Simulation summary

r2SCAN+rVV10 with independent particles and HSE06's gap, where absorption reaches 1 per μm run on MgV2Se3 in P63/mcm, gap: HSE06, wavelength: 589, thickness: 500 (remark: by direct transitions alone, 0.08 eV above the indirect gap) finished: optical absorption edge taken at α = 1 μm⁻¹ = 3.07 eV
r2SCAN+rVV10 with independent particles and HSE06's gap, where absorption reaches 1 per μm run on CaCrSb in P4/nmm, gap: HSE06, wavelength: 589, thickness: 500 finished: optical absorption edge taken at α = 1 μm⁻¹ = 0.63 eV